| Compound | Space group | Functional | Result |
|---|---|---|---|
| CsK4CuSb2 | R-3m | r2SCAN+rVV10 | basal-plane hole effective mass 1.7 m0; hole effective mass along the c axis 0.77 m0 |
| Rb4Na2BiSb | P-6m2 | r2SCAN+rVV10 | basal-plane hole effective mass 1.9 m0; hole effective mass along the c axis 5.7 m0 |
| triclinic HgCs2B9Se9 | #2 | r²SCAN | hole effective mass along a direction 3° from [011] 1.2 m0; hole effective mass along a direction 16° from [01−1] 7.7 m0; hole effective mass m_h* at 15° from the (100) normal 29 m0 |
| tetragonal chromium niobium oxide (CrNbO4) | #109 | r2SCAN+U | basal-plane hole effective mass 6.3 m0; hole effective mass along the c axis 7.9 m0 |
| orthorhombic zinc palladium oxide (ZnPd3O6) | #65 | r²SCAN | hole effective mass along the c axis 0.52 m0; hole effective mass along a 3.6 m0; m*_h,b 16 m0 |
| Na3FeO3 | P21/c | r2SCAN+U | effective mass of holes normal to the (100) plane 13 m0; hole effective mass along the c axis 19 m0; m*_h,b 29 m0 |
| C6H8Cl2F3N3 | Cmcm | r2SCAN+rVV10 | m*_h,b 0.82 m0; hole effective mass along the c axis 0.89 m0 |
| rhombohedral nickel iron oxide (NiFeO3) | #146 | r2SCAN+U | basal-plane hole effective mass 4.1 m0; hole effective mass along the c axis 3.6 m0 |